Simulation summary

With DFT-PBE, we obtain for a (11-20) slab of lanthanum lutetium oxide [P3m1] (thickness t = 7.5 Å) an ionization potential of 4.17 eV.
With DFT-PBEsol, we obtain for a (11-20) film of ordered Sc₀.₅In₀.₅N (thickness ≈ 7 Å, Al substituted for the outermost Sc) an ionization potential of 5.62 eV.
With r2SCAN+D3(BJ), we obtain for neutral S on the Se site (S(Se)) in a sheet of ordered GaSe₀.₅S₀.₅ (36-atom simulation cell) (remark: doubtful) an ionization potential of 6.16 eV.
Calculations on a (10-10) slab of Sc₂AlN₃ [P-3m1] (thickness t = 13.4 Å) with DFT (LDA) yield an ionization potential of 4.26 eV.